formula  system  method  remark  result
a-InGaZnO4  Ga atom (bonded to 4 O; 3.09 Å from the defect) at interstitial H (charge -1; as H on metal; nearest metals Zn at 1.7 Å, Ga at 1.7 Å, Ga at 3.1 Å, In at 3.4 Å and In at 3.4 Å)  r2SCAN  such values missed their lab check; a learned potential made the glass; usually not the lowest form at this charge; includes a lasting rearrangement of the glass  quadrupole coupling C_Q of ⁷¹Ga -15.5 MHz; field-gradient asymmetry η 0.42
amorphous SiO2 with 4.1 OH per nm²  reaction [C4H12NSi]* + Mo(C6H6)2 → [C4H12NSi]Mo(C6H6)* + C6H6 at a full inhibitor layer of bis(dimethylamino)dimethylsilane (bound by SiMe2(NMe2)2 + H* → SiC4H12N* + C2H7N; 2.1 per nm²), less one molecule per cell,, 1.45 nm² cell  rev-vdW-DF2//r2SCAN+rVV10  not checked against measurements; a structure isn't fully relaxed; from a constrained structure, not a true saddle; one patch of a glass that a learned potential made; the reference layer relaxed to a lower form; the slab has a lower form  transition-state energy (relative to the separated reactants) 1.99 eV
clean m-HfO2(-111)  surface Hf atom (bonded to 6 O, and to F of the adsorbate; 1.4 Å below the adsorbate-free surface's top heavy atom; one of 2 alike) beside reacted WF6 (split into F5W (on Hf and O) and F (on Hf)), adsorption density 0.76 nm⁻²  PBEsol ΔSCF on r2SCAN+rVV10 geometries  its lab check passed, but had no case like this; other products may be lower; less sure for a transition metal in a compound  core-level Hf 4f7/2 binding-energy shift (relative to the substrate's own line) 0.11 eV
(2,4-dimethylpentadienyl)(ethylcyclopentadienyl)ruthenium adsorbed on Si(100)-(2×1), with one OH and one H on each dimer, and every OH on the same side of the row  associative (non-dissociative) adsorption at 0.85 nm⁻²  r2SCAN+rVV10  -  deformation energy of the surface 0.15 eV; deformation energy of the adsorbate 0.05 eV; interaction energy of the deformed adsorbate and surface -1.07 eV; nonlocal dispersion term of the adsorption energy -0.56 eV
interstitial S at the asymmetric 70° grain boundary (10 -6 -4 1)/(8 -6 -2 -9) in hcp Ru  site ranked 2 of 76 from the most stable by a learned potential, 0.99 solute atoms per nm²  r2SCAN  not checked against measurements; the solute changed the boundary's structure  segregation energy from its most stable site in bulk Ru (negative if bound) -2.77 eV
the reaction MoCl5* → MoCl4* + Cl* on Mo(110) precovered with 10.7 O per nm²  1.12 nm² cell  r2SCAN+rVV10//rev-vdW-DF2  the same calculation in rev-vdW-DF2 missed its lab check on clean surfaces' barriers; the layer has a lower arrangement that the search missed; the layer rearranges into a higher form than its reference, and a lower one may exist; further bonds break past the saddle  energy of the transition state relative to the gas-phase reactant -2.53 eV